Computed values

We ran PET-OMAD-S (machine-learned potential) on O5 P1 W1 (No. 62) (uniaxial [010] strain of +2%, laterally clamped) and found that its energy relative to the unstrained cell is 4.086 meV/atom and its uniaxial stress, positive in tension is 4.554 GPa. When Ca2MgPbGe2 (calcium magnesium lead germanide) (No. 115) ((110)-plane biaxial strain: +2.4%) is calculated with MACE-MPA-0 (machine-learned potential), the energy relative to the unstrained cell is 7.274 meV/atom and the mean in-plane stress, positive in tension is 1.623 GPa. When F1 Li2 Mn1 O2 (No. 9) ((001)-plane biaxial strain: +2%) is calculated with CHGNet 0.3.0 (machine-learned potential), the energy relative to the unstrained cell is 2.965 meV/atom and the mean in-plane stress, positive in tension is 2.454 GPa. We ran r2SCAN on InGa2AlO6 (indium gallium aluminum oxide) (No. 8) (+3% axial strain in the [010] direction) (remark: doubtful: it includes the strain energy of another functional's geometry) and found that its energy relative to the unstrained cell is 8.675 meV/atom.